Computed values

## orthorhombic intermetallic Ta6W5Ga (space group Immm, No. 71)
DFT (r2SCAN) results
Re εr at 633 nm wavelength: -0.15
imaginary permittivity ε″ at 633 nm: 27

## Ba2Zn4Sn3Bi (space group P-4m2)
DFT (r2SCAN) results
absorption cross section per particle volume (C_abs/V) for a small sphere immersed in water, 400 to 700 nm: 12 μm²/μm³
absorption cross section per particle volume (C_abs/V) for a small sphere immersed in water, 700 to 1350 nm: 5.6 μm²/μm³

## tetragonal Zr2Ni2Rh4B (zirconium nickel rhodium boride) (space group I4/mmm, No. 139)
DFT (r2SCAN) results
dNN(Ni–B): 1.97 Å
dNN(Rh–B): 2.06 Å
dNN(Zr–Rh): 2.77 Å

## ZrFeBC (space group P4/nmm)
DFT (r2SCAN) results
L* value: 79
CIELAB a* (+ red, − green): -2
CIE b*: 6
colour coordinate C* (CIELAB): 7

## monoclinic potassium hexabromoplatinate (K2PtBr6) (space group C2/m, No. 12)
hybrid DFT (HSE06) results
calculated Eg^dir: 2.27 eV
calculated band gap in the presence of spin-orbit coupling: 2.17 eV
calculated lowest direct bandgap including spin-orbit interaction: 2.28 eV

## tetragonal LaIrGe (lanthanum iridium germanide) (space group I4_1md, No. 109)
DFT (r2SCAN) results
unsigned quadrupole coupling constant (QCC) of Ge: 42.5 MHz
frequency of the uppermost Ge NQR line: 6.89 MHz

## MnScCl6 (space group C2)
r2SCAN+U+rVV10 results
effective mass of holes within the layers: 3.4 m0
density-of-states mass md* for holes: 2.1 m0
NV (300 K): 7.7e+19 cm^-3
energy separation to the next valence band of the same spin: 0.82 eV
absolute energy difference between the majority- and minority-spin VBMs: 0.90 eV

## triclinic (H3O)VF6 (space group P-1, No. 2)
r2SCAN+rVV10 results
mean net atomic charge of V from Bader analysis: 2.64 e
mean net atomic charge of O from Bader analysis: -1.22 e
mean net atomic charge of H from Bader analysis: 0.70 e
mean net atomic charge of F from Bader analysis: -0.58 e

## orthorhombic NaCrPaS4 (sodium chromium protactinium sulfide) (space group Imma, No. 74)
DFT (r2SCAN) results
site-projected magnetic moment of Cr: 3.13 μ_B
site-projected magnetic moment of Pa: 0.55 μ_B

## monoclinic intermetallic HfTiNb (space group C2/m, No. 12)
DFT (r2SCAN) results
unsigned quadrupole coupling constant (QCC) of Ti: 17.4 MHz
frequency of the uppermost Ti NQR line: 3.65 MHz
Vzz(Nb): 2.13 ×10²¹ V/m²
EFG asymmetry parameter η at the Nb site: 0.31
unsigned quadrupole coupling constant (QCC) of Nb: 16.5 MHz
frequency of the uppermost Nb NQR line: 2.72 MHz

## monoclinic intermetallic La3NiRh (space group C2/m, No. 12)
DFT (r2SCAN) results
stiffness matrix element C44: 1.4 GPa
stiffness matrix element C55: 11.2 GPa
stiffness matrix element C66: 18.9 GPa
stiffness matrix element C15: -0.1 GPa
stiffness matrix element C25: -2.3 GPa
stiffness matrix element C35: -5.5 GPa

## monoclinic RbBa2TeO6 (space group P2_1/c, No. 14)
DFT (r2SCAN) results
density of states at the Fermi energy: 0.29 per eV per atom

## monoclinic Rb2NaTlBr4 (rubidium sodium thallium bromide) (space group P2/m, No. 10)
hybrid DFT (HSE06) results
calculated band-gap energy: 4.35 eV

## rhombohedral Na4Mn3NbS8 (sodium manganese niobium sulfide) (space group R-3m, No. 166)
DFT (r2SCAN) results
saturation magnetisation μ_0M_s: 0.53 T
Fermi-level spin polarization: 100 %

## trigonal intermetallic Ti2Co4Ga3 (space group P-3m1, No. 164)
DFT (r2SCAN) results
absorption cross section per particle volume (C_abs/V) for a small sphere immersed in water, 400 to 700 nm: 8.2 μm²/μm³
absorption cross section per particle volume (C_abs/V) for a small sphere immersed in water, 700 to 1350 nm: 3.6 μm²/μm³

## tetragonal LaPdCuSi2 (lanthanum palladium copper silicide) (space group I-4m2, No. 119)
DFT (r2SCAN) results
interband part of Im ε(ω) at a photon energy of 3 eV: 11
interband part of Im ε(ω) at a photon energy of 5 eV: 8.7